[r2SCAN+D3(BJ)] Nb3Se2 (space group I4/mmm), sheet, 2 layers: density of states within about 0.2 eV of the Fermi energy = 0.355 states/eV per atom
[r2SCAN+SOC] PtCuAl (space group #164): density of states within about 0.2 eV of the Fermi energy = 0.300 states/eV per atom
[r2SCAN] Pd3Au2AgSn6(100) surface (space group #12), film 13.2 angstroms in thickness (remark: doubtful): density of states within about 0.2 eV of the Fermi energy = 0.358 states/eV per atom
[r2SCAN] Ti2GaC(11-20) surface (space group #160), film 7.6 angstroms in thickness: density of states within about 0.2 eV of the Fermi energy = 0.767 states/eV per atom
[HSE06] TaW2Mo4 (space group #8): density of states within about 0.2 eV of the Fermi energy = 0.359 states/eV per atom
[HSE06] YCuSi3(110) surface (space group #10), film 8.4 angstroms in thickness: density of states within about 0.2 eV of the Fermi energy = 0.159 states/eV per atom
[r2SCAN] FePt(100) surface (space group #12), film 13.0 angstroms in thickness: density of states within about 0.2 eV of the Fermi energy = 0.675 states/eV per atom, spin polarisation of the electronic states near the Fermi level = -57.51 %, maximum local spin moment = 3.341 μ_B
[LDA] Sc2In2S(11-20) surface (space group #166), film 3.5 angstroms in thickness: density of states within about 0.2 eV of the Fermi energy = 1.169 states/eV per atom
[HISS] InSnSb (space group #186): density of states within about 0.2 eV of the Fermi energy = 0.343 states/eV per atom
[vdW-DF2] Cu3Ge (space group #194): density of states within about 0.2 eV of the Fermi energy = 0.270 states/eV per atom
[v2-sregTM] TaAlB(001) surface (space group #63), film 4.6 angstroms in thickness (remark: doubtful): density of states within about 0.2 eV of the Fermi energy = 0.406 states/eV per atom
[r2SCAN] MgZrCo (space group Cmcm), (110) surface, 12.4 Å film: density of states within about 0.2 eV of the Fermi energy = 0.751 states/eV per atom
[WC] ZrAuCu, (100) film, about 8 Å thick: density of states within about 0.2 eV of the Fermi energy = 0.748 states/eV per atom
[HISS] MoCo3Ni4 (space group I4/mmm), (100) surface, 6.9 Å film: density of states within about 0.2 eV of the Fermi energy = 0.192 states/eV per atom, spin polarisation of the electronic states near the Fermi level = 48.86 %, maximum local spin moment = 2.310 μ_B
[rVV10] NbPt2(110) surface (space group #139), film 11.9 angstroms in thickness: density of states within about 0.2 eV of the Fermi energy = 0.576 states/eV per atom
[LDA] Fe (space group Fm-3m) (remark: doubtful): density of states within about 0.2 eV of the Fermi energy = 1.603 states/eV per atom, average Fermi velocity = 3.775 10⁵ m/s, maximum local spin moment = 0.000 μ_B; vs measured: Fe (γ (fcc), Fm-3m): ordered moment = 0.7 μB (for Fe, approximate, metastable γ-Fe at low temperature)
[r2SCAN+D3(BJ)-ATM] Mg3Ir2CuIn3 (space group P-62m), (10-10) surface, 13.2 Å film (remark: doubtful): density of states within about 0.2 eV of the Fermi energy = 0.373 states/eV per atom
[r2SCAN] Ti3Zn2N(001) surface (space group #213), film 5.1 angstroms in thickness: density of states within about 0.2 eV of the Fermi energy = 1.040 states/eV per atom
[HSE06] NiBi3(010) surface (space group #62), film 6.1 angstroms in thickness (remark: doubtful): density of states within about 0.2 eV of the Fermi energy = 0.379 states/eV per atom
[r2SCAN] Sc2NiAl4Si2, (001) film, about 9 Å thick (on the ordered crystal's own axes): density of states within about 0.2 eV of the Fermi energy = 0.621 states/eV per atom
[PBEsol] SrCo2Sb2(101) surface (space group #139), film 12.0 angstroms in thickness: density of states within about 0.2 eV of the Fermi energy = 0.827 states/eV per atom, spin polarisation of the electronic states near the Fermi level = -4.16 %, maximum local spin moment = 0.643 μ_B
[r2SCAN] Ce2Pd2Pb (space group #127): density of states within about 0.2 eV of the Fermi energy = 2.328 states/eV per atom
[r2SCAN] VFeSb(11-20) surface (space group #194), film 6.5 angstroms in thickness (remark: doubtful): density of states within about 0.2 eV of the Fermi energy = 0.820 states/eV per atom, spin polarisation of the electronic states near the Fermi level = 5.70 %, maximum local spin moment = 3.013 μ_B
[N12] YTaN2(10-10) surface (space group #166), film 5.6 angstroms in thickness: density of states within about 0.2 eV of the Fermi energy = 0.532 states/eV per atom
[HSE06] RuNi4Ga5(110) surface (space group #123), film 4.2 angstroms in thickness: density of states within about 0.2 eV of the Fermi energy = 0.429 states/eV per atom
[vdW-DF3-opt1] Ag3Cu2(10-11) surface (space group #166), film 12.0 angstroms in thickness: density of states within about 0.2 eV of the Fermi energy = 0.301 states/eV per atom
[TM] Fe4Co3Pd(110) surface (space group #141), film 10.2 angstroms in thickness: density of states within about 0.2 eV of the Fermi energy = 0.733 states/eV per atom, spin polarisation of the electronic states near the Fermi level = -63.87 %, maximum local spin moment = 3.020 μ_B
[HSE06] BaSrZn2Sn2 (space group P-3m1), (11-20) surface, 6.9 Å film: density of states within about 0.2 eV of the Fermi energy = 0.278 states/eV per atom
[LDA] VNiGe (space group #11): density of states within about 0.2 eV of the Fermi energy = 0.600 states/eV per atom
[HSE06] MnGe (space group P6/mmm), (10-10) surface, 15.9 Å film: density of states within about 0.2 eV of the Fermi energy = 0.391 states/eV per atom, spin polarisation of the electronic states near the Fermi level = -11.79 %, maximum local spin moment = 3.590 μ_B
[r2SCAN] AlSnS2(100) surface (space group #140), film 3.9 angstroms in thickness (remark: doubtful): density of states within about 0.2 eV of the Fermi energy = 0.381 states/eV per atom
[PBEsol] CoPd2Al3(110) surface (space group #123), film 8.2 angstroms in thickness: density of states within about 0.2 eV of the Fermi energy = 0.421 states/eV per atom, spin polarisation of the electronic states near the Fermi level = -15.79 %, maximum local spin moment = 0.507 μ_B